Calculated properties

* layered hexagonal AlN (P63/mmc), (11-20) surface, 9.9 Å film: r2SCAN+D3(BJ) ionization energy 4.81 eV; vs observed: AlN (P63mc): ionisation energy 9.5 eV (air-exposed epitaxial film, unchanged after sputter and anneal, synchrotron ARUPS)
* CdF2, (111) film, about 10 Å thick, with Br for the outermost F: DFT (PBEsol) electron affinity 5.18 eV